Calculated properties

* conversion of adsorbed CCHCH₂CHCCHCH₂CO and adsorbed oxygen into adsorbed CCHCH₂CHCCCH₂CO and adsorbed OH on Ir(111): harmonic transition-state theory on optB88-vdW//rev-vdW-DF2 (remark: the same calculation in rev-vdW-DF2 missed its lab check on barriers; the barrier may be too low, as DFT didn't follow the whole path) log10 of the forward rate constant in s⁻¹ (200 °C, per site at unit coverages) 0.7, log10 of the forward rate constant in s⁻¹ (300 °C, per site at unit coverages) 3.0, log10 of the forward rate constant in s⁻¹ (400 °C, per site at unit coverages) 4.6, log10 of the backward rate constant in s⁻¹ (300 °C, per site at unit coverages) 3.9